DFT results

formula, symmetry, case, functional, remark, result
tetragonal indium gallium phosphide (In3Ga2P5), #119, -, DFT (LDA), -, directionally averaged hole effective mass (harmonic mean) 0.121 m_0
trigonal rubidium sodium rhodium bromide (Rb2NaRhBr6), #164, "(10-10) surface, 12.7 Å thick film", DFT-r2SCAN, -, electron affinity (EA) 3.71 eV
hexagonal Zr-Pt-Pd-Al compound Zr2PtPdAl2, #187, "neutral point defect V_Pt, 36-atom cell, chemical potentials of the pure elements", rev-vdW-DF2, doubtful: it includes the strain energy of another functional's geometry, energy of formation 3.19 eV
La-Y-In-Ga compound LaYInGa, -, "(110)-oriented slab, ≈8 Å thick, In → Tl substitution at the outermost In sites", rev-vdW-DF2, -, workfunction 3.65 eV
Nb-Al compound Nb5Al3, -, "(101)-oriented slab, ≈11 Å thick, Nb → Ta substitution at the outermost Nb sites", DFT-HSE06, -, density of states within about 0.2 eV of the Fermi energy 0.619 states/eV per atom
rhombohedral AlGa3N3P, #160, -, DFT-HSE06, -, theoretical maximum gap around the Fermi energy 0.928 eV; theoretical occupied-unoccupied gap 0.928 eV
tetragonal barium vanadium phosphide (BaV2P2), #139, "point defect Mo_V, on 1 of 10 sublattice sites", r²SCAN-L, -, density of states within about 0.4 eV of the Fermi energy 0.651 states/eV per atom
KH3Cu2P2O8F2, C2/m, -, DFT-HSE06, doubtful, theoretical maximum gap around the Fermi energy 3.941 eV
monoclinic IRhSe, #11, -, r²SCAN+D3(BJ), doubtful, conduction-band effective mass 0.37 m_0
monoclinic Al5As4Sb, #8, "point defect S_As (site 2 of 2), on 1 of 12 sublattice sites", DFT-r2SCAN, -, substitutional energy 0.50 eV
cubic Ru-Fe-Rh-Ga compound RuFeRhGa, #216, "(110) surface, 4.2 Å thick film", SevenNet-0 (machine-learned potential), -, E_surf 1.66 J/m^2
Mn2ZnC, P63/mmc, -, MS-PBEl, -, density of states within about 0.4 eV of the Fermi energy 0.423 states/eV per atom; spin polarization P close to the Fermi level -36.52 %; largest on-site spin moment 2.442 μB
hexagonal C2Mo3N2Ta, #187, "(11-20) surface, 7.2 Å thick film", TM, -, density of states within about 0.2 eV of the Fermi energy 0.477 states/eV per atom
Ca2BiF, P21/c, "(001) surface, 13.8 Å film", vdW-DF3-opt1, -, IP 3.59 eV
Be4FeRu3Si4, Imm2, -, DFT-r2SCAN, -, average distance from Fe to its 10 nearest neighbors 2.416 Å
hexagonal calcium rhodium arsenide (CaRh6As4), #187, "neutral point defect V_Rh (4-fold site), 33 atoms/cell", DFT-r2SCAN, -, density of states within about 0.4 eV of the Fermi energy 0.453 states/eV per atom